Calculated properties

F-43m LiAlSi(110) on F-43m ZnTe(110) by r2SCAN+rVV10 with HSE06 band edges → VBO (LiAlSi relative to ZnTe) 0.75 eV, CBO (LiAlSi relative to ZnTe) -0.82 eV
CuZn (110)/Li2SiO3 (100) by r2SCAN+rVV10 (remark: this method failed a lab check: a work of adhesion's change between two substrates) → work of interfacial separation per unit area 0.47 J/m², work of adhesion (capped at twice the metal surface energy) 0.47 J/m², equilibrium wetting angle θ_eq 135 °
Nb/CdSe (000-1) contact by r2SCAN with HSE06 band edges (remark: this method failed a lab check: a barrier's change between two contacts on one III–V crystal; this method failed a lab check: a barrier's change between two nitrides or other such compounds on Si or Ge) → φ_Bn 0.04 eV, φ_Bp 1.37 eV
R-3 CaSnF6(01-12) on I-42d AgAlS2(110) by r2SCAN+rVV10 → interface separation energy 0.63 J/m², shortest interatomic distance across the interface 1.73 Å, interfacial dipole -0.44 eV
Cu2CdGeSe4 (001) on a Sb2Se3 (100) substrate by r2SCAN+rVV10 → interface separation energy 0.33 J/m², shortest interatomic distance across the interface 2.41 Å, interfacial dipole 0.35 eV
V (110) contact to 1L α-In2Se3 (octahedral In down) by r2SCAN+rVV10 (remark: the sheet didn't stay whole) → unrelaxed work of adhesion 5.618 J/m², vertical distance between the monolayer and the surface 1.872 Å, contact work function 4.947 eV, vacuum level with the sheet relative to that without it -0.489 eV
AlInP2 (100) [zincblende (110)]/ZnSnP2 (110) stack by r2SCAN+rVV10 with dielectric-dependent hybrid r2SCAN band edges (remark: not checked against measurements) → VBO (AlInP2 relative to ZnSnP2) -0.37 eV, CBO (AlInP2 relative to ZnSnP2) 0.23 eV
TaVO5 (100) on a Ta2O5 (100) substrate by r2SCAN+rVV10 → interface separation energy 0.24 J/m², shortest interatomic distance across the interface 2.23 Å, interfacial dipole -0.87 eV
InP (110)/CdSnAs2 (110) stack by hybrid DFT (HSE06) (remark: not checked against measurements) → VBO (InP relative to CdSnAs2) -0.51 eV, CBO (InP relative to CdSnAs2) 0.69 eV
crystalline Ru3Zn deposited on a-HfO2 by DFT (r2SCAN) (remark: a learned potential made the glass; this method failed its lab check) → Φ_m,eff 4.433 eV
Fm-3m Rh(111) on Fm-3m K2O(111) by r2SCAN+rVV10 (remark: this method failed a lab check: work of separation) → interface separation energy 0.70 J/m²
NiAs/diamond (100) contact by DFT (r2SCAN) → energy per unit interface area 3.66 J/m²
MoAl5/InP (100) contact by r2SCAN with HSE06 band edges (remark: this method failed its lab check) → φ_Bn 0.12 eV, φ_Bp 1.22 eV
Im-3m V(110) on Pnma Ca2Ge(011) by r2SCAN+rVV10 with HSE06 band edges (remark: this method failed a lab check: a barrier's change between two metals on one substrate) → φ_Bn 0.54 eV, φ_Bp 0.16 eV
F-43m AlP(110) on Pm-3m Sr3BiN(110) by r2SCAN+rVV10 with HSE06 band edges → VBO (AlP relative to Sr3BiN) -1.75 eV, CBO (AlP relative to Sr3BiN) -0.21 eV
CuAu (101)/ZnO (10−10) by r2SCAN+rVV10 (remark: this method failed a lab check: a work of adhesion's change between two substrates) → work of interfacial separation per unit area 1.41 J/m², work of adhesion (capped at twice the metal surface energy) 1.41 J/m², equilibrium wetting angle θ_eq 90 °